DFT results

Q: What does DFT-LDA give for ordered Sc0.5In0.5N in No. 141?
A: The theoretical band gap E_g is 1.43 eV.

Task: estimate the HSE06 hybrid DFT result for YAgS2 in No. 10.
Answer: theoretical band gap E_g 2.83 eV

Task: estimate the HSE06+D3(BJ) result for 1T-NbTe2 in P-3m1 (at 1 GPa).
Answer: theoretical band gap E_g 0.00 eV
In experiments on NbTe2 (phase not stated) at ambient pressure, the band gap is 0 eV (metallic, no gap).

Q: What does HSE06 hybrid DFT give for MgGaBi in No. 216?
A: The theoretical band gap E_g is 0.39 eV.

Q: What does DFT-LDA give for Y6MoO12 in No. 148 (+4.5% shear strain between [11-20] and [1-100])?
A: The theoretical band gap E_g is 2.28 eV.

Task: estimate the SOGGA11 result for TiPtNi2 in No. 63.
Answer: theoretical band gap E_g 0.00 eV

Task: estimate the HSE06 hybrid DFT result for YScTi in I4mm.
Answer: theoretical band gap E_g 0.00 eV

Task: estimate the DFT (PBEsol) result for Li2BaCdSb2 in No. 12 (remark: doubtful: the gap is so narrow that the bands may be crossed or inverted).
Answer: theoretical band gap E_g 0.06 eV